First-principles data

HSE run on RuPt₅ (C2/m, no. 12), pressure: 16 GPa finished: calculated band gap = 0.00 eV
GGA-PBEsol run on Ti₄FeCo₃ (P4/mmm, no. 123) finished: net moment = 0.24 μB/atom
HSE run on Pd₈AgAu (P2/m, no. 10) finished: calculated band gap = 0.00 eV
vdW-DF-cx run on CuAsO₄ (C2/m, no. 12) (remark: doubtful: it relaxed to a cell whose proportions differ from the given one's by over 8%) finished: energy of formation = -0.82 eV/atom